DFT results

Calculations on an O atom (bonded to 1 In, 1 Ga and 2 Zn; 2.49 Å from the defect) at an O vacancy holding two H (charge +2; as one H on metal and a hydroxyl; the missing O was bonded to 3 Ga; nearest metals Ga at 1.6 Å, Ga at 2.1 Å, Ga at 2.7 Å, Ga at 2.9 Å and In at 3.4 Å) in a-InGaZnO4 model prepared by cooling at 3 K/ps with LAK on r²SCAN geometries (remark: such values missed their lab check; a learned potential made the glass; includes a lasting rearrangement of the glass) yield a ¹⁷O NMR quadrupolar coupling parameter C_Q of -3.54 MHz.